Task: estimate the r2SCAN result for near-interface N_O in a-SiO₂/a-InGaZnO₄ (model 2) (z = 6.4 Å into amorphous InGaZnO₄, with z = 0 at interface 1) (remark: one site in one model; a metastable level in HSE06; the glass itself may hold the carrier; the same calculation in HSE06 missed its lab check).
Answer: Et − Ev (0/-1), a-InGaZnO₄ 0.48 eV